DFT results

HSE06 gives a (110) slab of tetragonal ScRbO2 in I-42d (6.3 Å thick film) a conduction band minimum below the vacuum level of 1.33 eV.
HSE12s gives neutral Cu(Ni) in tetragonal CuNiPd in I4mm (27-atom supercell) (remark: doubtful) a net magnetic moment of the simulation cell (spin only) of 8.014 μ_B.
r2SCAN predicts that neutral V(Sn) (site 2 of 2) in a sheet of Sn3NbS8 (36-atom supercell) has a workfunction of 6.61 eV.
HSE06 gives a (010) slab of orthorhombic TlLi2Cl3 in Immm (12.8 Å thick film) a theoretical band gap of 4.49 eV.
HISS predicts that the (10-11) surface of CoPt2O6 in P-31m (12.0 Å film) (remark: doubtful) has a VBM depth below vacuum of 5.42 eV.
PBEsol predicts that the (010) surface of TaRuSi in Pnma (7.7 Å film) has a γ_surf of 3.13 J m⁻².
r2SCAN predicts that Al(Fe) in tetragonal FePdCl4 in I-4 (sublattice concentration 1/4) has a net magnetic moment of the simulation cell (spin only) of 11 μ_B and a maximum site-projected spin moment of 3.730 μ_B.
SevenNet-l3i5 (machine-learned potential) predicts that trigonal Co3Zr2Hf in P-3m1 (remark: without LO-TO splitting) has an ω_max(Γ) of 178 cm-1.
r2SCAN gives a (101) slab of tetragonal ZnW4Ta5 in P4/mmm (9.5 Å thick film) a density of states within about 0.2 eV of the Fermi energy of 0.637 states/eV per atom.
r2SCAN gives neutral Pd(Au) (next to 4 Au and 8 Pd) in orthorhombic Au4Pd3 in Immm (35-atom supercell) a mean outward relaxation of the nearest neighbours around the defect of -0.017 Å and a greatest distance moved by any host atom of 0.035 Å.
r2SCAN+SOC predicts that Cl(S) (site 3 of 3) in monoclinic Pt2Ti2S3Se5 in Pm (doped with 16.7% chlorine) has a density of states within about 0.4 eV of the Fermi energy of 0.365 states/eV per atom.
PBEsol gives Cu(Co) in tetragonal PtCoO4 in I4_1md (sublattice concentration 1/4) (remark: doubtful) a substitutional energy of 1.88 eV.
SOGGA11 gives neutral V(Ti) (next to 2 C and 4 O) in triclinic Ti4CO5 in P-1 (30-atom host supercell, chemical potentials taken from the elemental phases) (remark: doubtful: it includes the strain energy of another functional's geometry) a defect formation enthalpy ΔHf of 3.93 eV.
r2SCAN predicts that a neutral Br vacancy (site 1 of 2) in Cs2ReFBr5 in I4mm (36-atom cell) (remark: not the ground state) has a mean outward relaxation of the nearest neighbours around the defect of 0.029 Å and a greatest distance moved by any host atom of 0.176 Å.
MS1 gives P(S) in orthorhombic CuBSSe in I2_12_12_1 (sublattice concentration 1/8) a net magnetic moment of the simulation cell (spin only) of 1 μ_B and a maximum site-projected spin moment of 0.171 μ_B.
r2SCAN predicts that Mg2Y6C in C2/m has a density of states within about 0.2 eV of the Fermi energy of 0.659 states/eV per atom.